First-principles data

According to r2SCAN, Hf5Sb3 (Pnma, No. 62) has a N(E_F) with SOC of 0.63 per eV per atom.
At the r2SCAN+U level, Sr2CoScO6 (C2/m, No. 12) shows a reflectance (λ = 450 nm) of 18 %, a reflectance (λ = 550 nm) of 26 %, a reflectance (λ = 633 nm) of 26 % and a reflectance (λ = 650 nm) of 26 %.
According to r2SCAN, Ba4CaTa3O12 (Im-3m, No. 229) has a 5p-projected electron count per Ba site in the occupied bands of 5.9, a normalized first moment of the occupied Ba 5p projected density of states about E_F of -14.44 eV, a 5d-projected electron count per Ta site in the occupied bands of 2.5, a normalized first moment of the occupied Ta 5d projected density of states about E_F of -6.84 eV, a 2p-projected electron count per O site in the occupied bands of 5.1 and a normalized first moment of the occupied O 2p projected density of states about E_F of -5.75 eV.
According to r2SCAN+rVV10, C9H11Cl3N2O5 (P-1, No. 2) has a calculated smallest valence-to-conduction band separation at the same k-point of 2.96 eV.